Simulation summary

| formula | space group | theory | intraband plasma frequency [eV] | square root of the mean-square Fermi velocity [×10⁵ m/s] | product of electrical resistivity ρ and carrier mean free path λ [×10⁻¹⁶ Ω m²] | smallest principal plasma frequency [eV] | maximum plasma frequency [eV] | ρ × λ (best axis) [×10⁻¹⁶ Ω m²] |
|---|---|---|---|---|---|---|---|---|
| orthorhombic In3Mg5Sr2 | Ibam, no. 72 | r2SCAN | 3.33 | 4.91 | 23.4 | 2.84 | 3.59 | 20.9 |